fully CH$_{3}$-functionalized Si(111), one CH$_{3}$ per top-layer atom, F atom (bonded to Si of the surface) of reacted ClF3 (split into ClF (with no bond to the surface), CH3F (with CH3 from the slab, with no bond to the surface) and F (on Si)), surface concentration Γ = 0.87 nm⁻² by HSE06 ΔSCF on r2SCAN+rVV10 geometries (remark: not checked against measurements; other products may be lower) → core-level F 1s binding-energy shift relative to F bonded to Cl in gaseous ClF$_{3}$, a mean over 3 such atoms -3.64 eV
interstitial O atom close to the interface of a-Al$_{2}$O$_{3}$ with bixbyite-type In$_{2}$O$_{3}$(001), 0.0 Å into the amorphous Al2O3 from interface 2, bonded to 1 Al + 1 In + 1 O at charge +2, bonded to 4 In at charge -2 by HSE06 (remark: one site in one model; the defect moves or rebonds away from this site; its depth differs with its charge) → net spin moment, q = -2 0.00 μ_B, shortest bond distance from the O atom, to a neighbouring In, charge state -2 2.130 Å, IAO charge on the oxygen atom (q = -2) -0.83 e
HfF4(-111), reaction Hf* + 4 F* + 4 SiCl4(g) → Hf vacancy + HfCl4(g) + 4 SiFCl3(g) at a top Hf atom (originally bonded to 6 F), 1.78 nm² cell by RPBE//r2SCAN+rVV10 (remark: r2SCAN+rVV10 missed its lab check on which materials etch) → overall reaction energy, normalised to the number of atoms removed 0.21 eV
amorphous In-Zn-O with In:Zn = 1:2, O atom (bonded to 2 In and 2 Zn; 3.61 Å from the defect) at an O vacancy holding two H (charge +2; as one H on metal and a hydroxyl; the missing O was bonded to 2 In and 2 Zn; nearest metals In at 2.1 Å, Zn at 2.1 Å, Zn at 2.4 Å, In at 2.8 Å and Zn at 3.0 Å) by r²SCAN (remark: such values missed their lab check; a learned potential made the glass) → ¹⁷O quadrupolar coupling constant C_Q -2.28 MHz, quadrupolar asymmetry 0.72
bixbyite indium oxide, manganese replacing indium (Mn$_{In}$), In site type: 6 × O at mean 2.19 Å, spin polarization 3 μB at q = +1 and 4 μB at q = 0, metastable minimum used for q = +1 by HSE06 (remark: such energies were too low in their lab check) → E$_{opt}$ (vertical), electron photoionization to the conduction band from charge 0 2.25 eV
cubic Y2O3 in Ia-3, Co on Y's site, charge -2, spin 1, on the Y site with 6 O at a mean 2.28 Å, about C1 symmetry, nucleus: Y with 6 O at 2.23 to 2.34 Å, 3.28 Å from the atom with the most spin by DD-PBE0 on HSE06 geometries (remark: hardly checked against measurements for such a metal; the isotropic part lacks core polarization) → ⁸⁹Y isotropic hyperfine coupling constant 4.99 MHz, axial component b of the ⁸⁹Y hyperfine tensor (where A∥ = a + 2b) 0.27 MHz
N$_{5}$Ta$_{4}$ in I4/m, manganese replacing tantalum (Mn$_{Ta}$), chemical potentials bounded by the elemental phases or spontaneous vacancy formation, competing compounds not considered by optB86b-vdW on r2SCAN geometries (remark: not checked against measurements) → solution energy of Mn under Ta-rich conditions, relative to bulk Mn 2.31 eV, solution energy of Mn under N-rich conditions, relative to bulk Mn -0.25 eV
fluorinated (-111) facet of m-HfO$_{2}$ (θ_F = 18.3 nm⁻²), B atom (bonded to 3 F, and to F of the surface) of intact adsorbed BF3, surface concentration Γ = 0.76 nm⁻² by HSE06 ΔSCF on r2SCAN+rVV10 geometries (remark: not checked against measurements; the surface is metastable, as it has a lower form; a bond of the surface opens) → B 1s binding energy shift relative to B bonded to 3 F in gas-phase BF$_{3}$ -1.32 eV
bare (110) surface of rutile GeO$_{2}$, etch step *GeBr + HBr(g) → *GeBr-Br + H (on 1 O) (HBr splitting its H-Br bond; once the site has reacted with 1 HBr), cell area 1.07 nm² by HSE06-D3(BJ)//r2SCAN+rVV10 (remark: not checked against measurements; other bonds change too; sensitive to the slab's thickness) → reaction energy from separated reactants to product -1.55 eV
bare Mo(110), surface Mo atom (bonded to 10 Mo, and to 2 C of the adsorbate; 0.1 Å above the adsorbate-free surface's top heavy atom) beside intact adsorbed 2,2,6,6-tetramethyl-3,5-heptanedione (enol), coverage 0.65 per nm² by r2SCAN+rVV10 → minimum Mo–Mo bond length 2.63 Å, Mo-Mo bond length (max) 3.20 Å, shortest Mo–C bond length to the adsorbate 2.19 Å, distance from Mo to its farthest bonded C neighbour in the adsorbate 2.44 Å
amorphous Ga-Zn-O with Ga:Zn = 1:5, Zn atom (bonded to 4 O; 3.40 Å from the defect) at interstitial H (charge -1; as a hydroxyl; nearest metals Zn at 2.5 Å, Zn at 2.5 Å, Zn at 3.3 Å, Zn at 3.4 Å and Zn at 3.6 Å) by HSE06 on r2SCAN geometries (remark: such values missed their lab check; a learned potential made the glass; it may ionize in a larger cell; metals trap two of the electrons, and in HSE06 such forms are almost never as stable as charge +1) → QCC C_Q for Zn-67 27.1 MHz
BAs (F-43m) with Si on 6.25% of the As sites (2.3×10²¹ cm⁻³), periodic array of neutral dopants, at the undoped r2SCAN lattice, no spin-orbit coupling by r²SCAN (remark: the same calculation in HSE06 missed its lab check) → optical effective mass of holes m*$_{opt}$ 0.389 m0, unscreened plasma frequency 2.84 eV
amorphous Ga-Zn-O with Ga:Zn = 1:1, Zn atom (with a share of the trapped electrons; neighbours O at 1.93, 2.08 and 2.11 Å; nearest metal Ga at 2.39 Å; 1.62 Å from the defect) at an O vacancy with one H 2.4 Å away (charge -1; as H on metal; the missing O was bonded to 1 Ga and 2 Zn; the metals nearest to the vacant site are Ga at 1.4 Å, Zn at 1.6 Å, Zn at 1.7 Å, Ga at 3.3 Å and Ga at 3.4 Å) by HSE06 ΔSCF on r2SCAN geometries (remark: not checked against measurements; a learned potential made the glass; metals trap two of the electrons; without the cell's charged background, about 0.2 eV higher per unit of positive charge) → Zn 2p chemical shift in binding energy, referenced to the average of all Zn sites in the defect-free film 0.33 eV
amorphous In-Ga-Zn oxide (In:Ga:Zn = 2:2:1), O atom (neighbours Ga at 1.91 Å (which has 4 O), Zn at 2.02 Å (4 O), Zn at 2.05 Å (4 O), In at 2.15 Å (5 O)), defect-free, quenched sample 8, 1 eV broadening, energy scale calibrated to ZnO's measured peak by LAK with a full core hole on r2SCAN geometries (remark: such values missed their lab check; a learned potential made the glass) → rising-edge energy at 0.25 Mb in the O K-edge absorption spectrum 532.24 eV, O K-edge absorption centroid position in the 528–548 eV window 538.53 eV, photon energy of the 1st of 4 absorption maxima at the oxygen K edge 533.8 eV, energy position of oxygen K-edge XANES peak 2 of 4 538.2 eV, O K-edge absorption peak energy (3rd of 4 peaks) 541.0 eV, oxygen K-edge absorption peak energy (4th of 4 peaks) 545.5 eV
amorphous multicomponent oxide with In, Ga and Zn cations in a mole ratio of 5:1:3, Zn atom (bonded to 5 O; to 4 O without the defect; 3.78 Å from the defect) at an O vacancy holding two H (charge 0; as two H on metals; the missing O was bonded to 2 In and 2 Zn; nearest metals In at 2.1 Å, Zn at 2.3 Å, In at 2.4 Å, Zn at 2.6 Å and Zn at 3.7 Å) by LAK on r2SCAN geometries (remark: such values missed their lab check; a learned potential made the glass) → QCC C_Q for Zn-67 -17.2 MHz
HZO in Pc, magnesium–hydrogen defect pair (Mg$_{Hf}$–H$_{i}$), M$_{tot}$ = 1 μ_B at q = -2, M$_{tot}$ = 0 μ_B at q = -3 by HSE06 (remark: one charge is never the lowest (negative U); the pair isn't bound at some charges; from an extrapolated curve; such values missed their lab check) → Franck–Condon energy E$_{FC}$ in final charge state -3, from the ground-state geometry of initial charge state -2 3.05 eV